DFT results

| Compound | Symmetry | Case | Theory | Remark | Result |
|---|---|---|---|---|---|
| Rb2NaMnH6 | P-3m1 | (11-20) surface plane, 8.9 Å film | PBEsol | - | work function 2.09 eV |
| Co3Si | P63/mmc | W substitutional on Si, 1 in 6 | r²SCAN+rVV10 | - | substitution energy 1.41 eV |
| Sb2Se3 | P21/m | - | PBEsol | - | computed gap between filled and empty levels 0.000 eV |
| In4AlAsSb4 | Imm2 | - | PBEsol | - | elastic Debye temperature 214.7 K |
| CaAl2O4 | P21/m | (010) surface plane, 5.7 Å film | PET-OMat-S (machine-learned potential) | - | surface energy 0.93 J/m2 |
| In8P6AsSb | Pm | neutral P vacancy (site 6 of 6), 32-atom cell, from the pure elements | GAM | doubtful: it includes the strain energy of another functional's geometry | formation energy 1.82 eV |
| Co5RuGe2Si | Amm2 | - | HSE06 | doubtful: it relaxed to a cell whose proportions differ from the given one's by over 8% | computed band gap 0.00 eV |
| Mg3ZnGe2O8 | R-3m | - | GW (G0W0@HSE06) | - | computed widest gap near the Fermi level 5.619 eV; computed gap between filled and empty levels 5.619 eV |
| IrRh2Zn | I-4m2 | (100) surface, 3.8 Å film | r²SCAN+SOC | - | work function 4.89 eV |
| Sc6NbO12 | R-3 | neutral O interstitial, 38-atom cell | HSE06 | - | density of states within about 0.4 eV of the Fermi level 0.217 states/eV per atom |
| Y2ScAlO6 | P21/c | - | LDA | - | computed smallest direct gap 4.591 eV |
| Ti6W3CoNi2 | Cmmm | - | LDA | doubtful: it includes the strain energy of another functional's geometry | formation energy -0.22 eV/atom |
| CdHg4Se2Te3 | R3m | (11-20) surface plane, 6.8 Å film | LDA | - | electron affinity 4.04 eV |
| scheelite-type PrAsO4 | - | (001) surface plane, 11.5 Å film | PBEsol | - | net magnetic moment 0.33 μB/atom |
| LaYAgZn | P4mm | - | HSE06 | - | density of states within about 0.4 eV of the Fermi level 0.716 states/eV per atom |
| LaYLu2O6 | Pmn21 | - | MACE-MPA-0 (machine-learned potential) | - | volume 14.1 Å³/atom |
| GaAl2As3 | Cmc21 | (010) surface plane, 10.4 Å film | HSEsol | - | computed band gap 1.95 eV |
| MgPb2SSe2 | P3m1 | (11-20) surface, 8.2 Å film | sX-LDA | - | electron affinity 3.47 eV |
| CaNiAgGe | P4/nmm | - | MS-B86bl | - | computed band gap 0.00 eV |
| TaWReS6 | Cm | sheet, 1 layer | vdW-DF2 | - | computed band gap 0.93 eV |
| MgPd3Cu2 | - | (10-10) film, about 7 Å thick ({211} on the underlying cubic axes) | r²SCAN | doubtful | work function 4.63 eV |
| Pt8PdAl2 | C2/m | (001) surface plane, 17.8 Å film | vdW-DF3-opt2 | - | computed band gap 0.00 eV |
| ZrTiS4 | P2/m | sheet, 2 layers | rev-vdW-DF2 | - | electron affinity 5.93 eV |
| ScHfCu | I4mm | (110) surface, 4.4 Å film | r²SCAN+SOC | - | work function 3.48 eV |
| Sc4ZrAg3 | P4/mmm | Au substitutional on Ag (14-fold site), 1 in 12 | r²SCAN | - | density of states within about 0.4 eV of the Fermi level 0.988 states/eV per atom |
| AgZnAlTe3 | P1 | - | PBEsol | doubtful | hole mass (harmonic mean over directions) 0.601 m_e |
| La2RuPt3As4 | P-4m2 | neutral vacancy on the As sublattice (site 2 of 3), 30-atom cell | SCAN+rVV10 | - | density of states within about 0.4 eV of the Fermi level 0.555 states/eV per atom |
| PtNi5GeSi5 | Pm | neutral Ni vacancy (site 3 of 5), 24-atom cell, from the pure elements | r²SCAN | - | formation energy 1.61 eV |
| La2InGa | Fm-3m | (110) surface, 8.1 Å film | v2-sregTM | - | density of states within about 0.2 eV of the Fermi level 1.248 states/eV per atom |
| Ir2Co5 | R-3m | - | MACE-MPA-0 (machine-learned potential) | - | volume 12.3 Å³/atom |
| Ca4Au5In | P4/mmm | (110) surface plane, 7.6 Å film | r²SCAN | - | work function 3.12 eV |
| NiAu2 | I4/mmm | Pd substitutional on Au, 1 in 18 | N12 | doubtful | net spin moment of the cell 0.015 μB |